Q: What does HSE06 + spin-orbit coupling give for Ag2CuPTe4 in I-4?
A: The undoped Seebeck coefficient (a, 300 K) is 77 μV/K, the undoped Seebeck coefficient (a, 600 K) is 12 μV/K, the undoped Seebeck coefficient (a, 900 K) is 13 μV/K, the undoped Seebeck coefficient (c, 300 K) is 346 μV/K, the undoped Seebeck coefficient (c, 600 K) is 138 μV/K and the undoped Seebeck coefficient (c, 900 K) is 139 μV/K.